First-principles data

Crystal	System	Theory	Remark	Result
SiO₂(101) (α-cristobalite, single SiOH: 4.9 nm⁻²)	N atom (in C6H19HfInN3O2; bonded to 2 C, Hf and In) of the adsorbed product of the step In-O-H* + Hf(NMe2)4 → In-O-Hf(NMe2)3* + HNMe2 (earlier: InMe3 binds at O-H and loses Me as CH4, then H2O replaces the grafted group's Me with OH, releasing CH4 (twice)), coverage 0.61 per nm²	HSE06 ΔSCF on r2SCAN+rVV10 geometries	not checked against measurements; the product may have lower forms	N 1s XPS chemical shift vs. N bonded to 2 C and one Hf in gaseous tetrakis(dimethylamido)hafnium 1.53 eV
β-Si₃N₄	germanium–oxygen complex (Ge(Si)–O(N)), charge +1, on the N site with 3 Si at 1.73 Å, atom: N with 2 Si at 1.73 to 1.74 Å and 1 Ge at 1.79 Å, 1.8 Å from the defect	PBEsol ΔSCF on r2SCAN geometries	such values missed their lab check	N 1s core-level shift relative to the same site in the perfect crystal 0.76 eV; N 1s core-level shift with respect to the site-averaged pristine bulk value 0.85 eV